| Crystal | Space group | System | Theory | Remark | Result | observed |
|---|---|---|---|---|---|---|
| iron (Fe) | Fm-3m | - | RPBE | doubtful | bulk modulus 268 GPa | Fe (bcc, Im-3m): bulk modulus = 169.8 GPa |
| SrSn2As2 | R-3m | keeping the NaSn2As2 lattice | DFT-PBEsol | doubtful | density of states within about 0.2 eV of the Fermi level 0.106 states/eV per atom | - |
| TiSiTe | - | free-standing 2D crystal | DFT-PBEsol | - | work function 4.79 eV | - |
| TiMoGe | P3m1 | - | DFT-PBEsol | - | energy of formation -0.05 eV/atom | - |
| scheelite-type calcium selenate | - | - | PET-OMAD-S+D3(BJ) (machine-learned potential) | without LO-TO splitting | top optical phonon 848 cm-1 | - |
| NaCdC12 | P6/mmm | - | GFN1-xTB (tight binding) | - | lowest optical phonon at the zone centre (negative if imaginary) 18.37 cm⁻¹ | - |
| Zn5HgSTe5 | Cm | - | DFT-PBEsol | - | density 6.055 g/cm³; mean distance to the nearest neighbour 2.554 Å; lattice constant a 15.88 Å; lattice constant b 4.252 Å; lattice constant c 10.11 Å; β of the conventional cell 105.8 ° | - |
| ordered In0.5Al0.5P0.75As0.25 | Pm | keeping the In2Al2P3Sb lattice | DFT-PBEsol | - | calculated smallest direct gap 0.749 eV | - |
| Ru2PtNi | Cmmm | - | DFT-PBE | - | density 13.86 g/cm³; mean distance to the nearest neighbour 2.648 Å; lattice constant a 5.297 Å; lattice constant b 7.698 Å; lattice constant c 2.679 Å; mean distance from the Ru site to its 12 nearest neighbours 2.683 Å | - |
| rubidium chloride (RbCl) | Pm-3m | +2.4% equibiaxial strain in (110) | GW (G₀W₀@PBEsol) | - | calculated band gap 7.50 eV | unstrained RbCl (Fm-3m): band gap = 8.29 eV |
| CuAu-ordered In0.5Ga0.5Sb | - | -0.5% equibiaxial strain in (001) | CHGNet 0.3.0 (machine-learned potential) | - | lowest optical phonon at the zone centre (negative if imaginary) 38.28 cm⁻¹ | - |
| galena (PbS) | Fm-3m | +1.5% biaxial strain in the (001) plane | DFT-PBE | - | calculated smallest direct gap 0.571 eV | unstrained PbS (rocksalt, Fm-3m): smallest direct gap = 0.41 eV (300 K) |